DFT results

Experimentally, Na2PbO3 (phase not stated) has a formation enthalpy of -205 kcal/mol (298 K).
Task: estimate the PBE result for Na2PbO3 (sodium plumbate) (space group No. 12).
Answer: formation energy from the elements -1.31 eV/atom

Task: estimate the r2SCAN+U result for MgFe2TiO6 (space group No. 146).
Answer: magnetic moment 0.00 μ_B/atom

Task: estimate the r²SCAN result for NaLiBa2As2 (space group Ibam).
Answer: mean atomic volume 28.4 Å³/atom

Q: What does rev-vdW-DF2 give for SbI (antimony monoiodide) (space group No. 12)?
A: The magnetic moment is 0.00 μ_B/atom.

Task: estimate the PBEsol+DMFT at 600 K, paramagnetic result for NaFeO2 (space group Pna21).
Answer: highest DMFT-calculated instantaneous local moment along the quantization axis 4.69 μ_B, largest PM-state long-lived site magnetic moment along one axis calculated with DMFT 4.7 μ_B and calculated energy gap of the paramagnetic state from dynamical mean-field theory 4.1 eV

Q: What does r2SCAN+rVV10 give for InCr2VS6 (space group No. 148)?
A: The formation energy from the elements is -1.01 eV/atom.

Q: What does r2SCAN+U+rVV10 give for NiVO(OH)4·H2O (space group No. 1)?
A: The mean atomic volume is 7.2 Å³/atom.

Q: What does r²SCAN give for BiCuCl4 (space group No. 88)?
A: The K_0 is 53 GPa.